Crystal	Symmetry	Case	Method	Remark	Result
uncovered (110) face of molybdenum	-	I atom (bonded to Hf, and to Mo of the surface) of intact adsorbed HfI4, adsorbate coverage of 0.89 per nm²	r²SCAN ΔSCF on r²SCAN+rVV10 geometries	not checked against measurements; partly dissociated, with a bond stretched by over 18%	core-level I 3d5/2 binding-energy shift (relative to I bonded to Hf in gaseous HfI4, after adding the adsorbate-free surface's work function) -1.67 eV; initial-state part of the I 3d5/2 shift (relative to I bonded to Hf in gaseous HfI4, after adding the adsorbate-free surface's work function) 0.58 eV; final-state (screening) part of the I 3d5/2 shift (relative to I bonded to Hf in gaseous HfI4, after adding the adsorbate-free surface's work function) -2.25 eV
Si(111), with one CH3 on each top Si atom	-	recoil ejection of Si from the surface, kick along the outward normal to the Si atom, which has 4 Si-Si bonds to the surface and lies 3.09 Å below the highest atom, 1.15 nm² cell at 0 K	r2SCAN meta-GGA	this method missed its lab check on differences between elements' cohesive energies	frozen-atom removal energy (to take neutral Si far away with every atom frozen) 9.21 eV
amorphous indium-zinc oxide (1:3 In:Zn)	-	O atom (bonded to 1 In and 3 Zn at 1.99 to 2.25 Å), quenched, defect-free, sample ID 3	r2SCAN meta-GGA	such values missed their lab check; a learned potential made the glass	quadrupole coupling C_Q of ¹⁷O 1.66 MHz; field-gradient asymmetry η 0.82
Si dangling-bond defect of the N_2O≡Si type near the interface of Si4O5N2 on Si(001)	-	1.9 Å into the amorphous Si4O5N2 from interface 1, total charge 0, reaction: Si-H + H2O → Si-OH + H2	RPBE	one path at one site in one model; not checked against measurements	forward barrier 1.94 eV; reverse barrier 2.35 eV; reaction energy (final less initial state) -0.40 eV
β-phase Si3N4(0001) covered by 6.0 OH and 6.0 NH per nm²	-	inhibitor layer of (dimethylamino)trimethylsilane (bound by SiMe3(NMe2) + H* → SiC3H9* + C2H7N), 1.50 nm² periodic slab model	r²SCAN+rVV10	this method missed its lab check on layers' densities and losses; the slab has a lower form	reaction energy per added molecule (from 0 to 0.7 per nm²) -1.01 eV; reaction energy per added molecule (from 0.7 to 1.3 per nm²) -1.05 eV; reaction energy per added molecule (from 1.3 to 2 per nm²) -1.04 eV; reaction energy per added molecule (from 2 to 2.7 per nm²) -0.11 eV
the reaction OOH* → OH* + O* on W(110)	-	-	r²SCAN+rVV10//rev-vdW-DF2	the same calculation in rev-vdW-DF2 missed its lab check; the saddle is mainly another motion than the bond's breaking	activation barrier from the adsorbed reactant 0.00 eV
rutile titanium(IV) oxide	-	Mn_Ti defect	r2SCAN meta-GGA	this charge state isn't settled	distance from the Mn atom to its nearest neighbour, O (charge +3) 1.70 Å; displacement of the Mn atom from the lattice site (charge +3) 0.22 Å; distance from the Mn atom to its nearest neighbour, O (charge -1) 1.94 Å; displacement of the Mn atom from the lattice site (charge -1) 0.00 Å; distance from the Mn atom to its nearest neighbour, O (charge -2) 2.03 Å; displacement of the Mn atom from the lattice site (charge -2) 0.00 Å
α-quartz silicon(IV) oxide	No. 154	B_Si–N_O center, charge +1, C1 symmetry, atom: the defect's N, with 1 O, 1 B and 1 Si as neighbours	r2SCAN meta-GGA	-	on-site force constant (stiffest axis, with all other atoms held) 43.6 eV/Å²; on-site force constant (middle axis, with all other atoms held) 33.6 eV/Å²; on-site force constant (softest axis, with all other atoms held) 9.62 eV/Å²
a 5-atom Cu cluster on Pt(111)	-	lowest flat-lying form	r²SCAN+rVV10	the program warned about an electronic state	shortest Cu-Cu distance within the cluster 2.48 Å; shortest distance to a surface Pt atom 2.47 Å; net Bader charge on the cluster 1.17 e; net Hirshfeld spin moment on the cluster 0.0 μB; adhesion energy against the free cluster frozen in this shape (positive if bound) 11.18 eV
amorphous indium-zinc oxide (5:1 In:Zn)	-	O atom (bonded to 3 In and 1 Zn; 2.78 Å from the defect) at an O vacancy (charge 0; the missing O was bonded to 3 In and 1 Zn; nearest metals In at 1.8 Å, Zn at 2.4 Å, In at 2.6 Å, In at 2.7 Å and In at 3.0 Å)	r2SCAN meta-GGA	not checked against measurements; a learned potential made the glass; it may ionize in a larger cell; with the core hole its sign may differ	initial-state O 1s binding-energy shift (relative to its element's mean in the defect-free film) 0.81 eV; initial-state O 1s binding-energy shift (relative to the same atom without the defect) 0.43 eV
the gas-phase dissociation TaOCl → TaCl + O	-	-	CCSD(T)//ωB97X-D3(BJ)	not checked against measurements; a ground state's spin is unsure; lacks the spin-orbit correction	bond dissociation energy at 0 K 8.21 eV
glassy ZrO2	-	reaction Zr-O + NH3 → Zr-NH2 + H-O of one molecule with one Zr-O bond, a single typical 2.02 Å bond between the attacked Zr (bound to 7 O) and the leaving O (bound to 3 Zr, angles to the bond 107° and 145°)	r²SCAN on r²SCAN+rVV10 geometries	not checked against measurements; a learned potential made the glass; other bonds change too; the search is unsure in glasses with a metal	energy of the molecule beside the bond before it reacts (relative to the free gas and the empty glass) 2.20 eV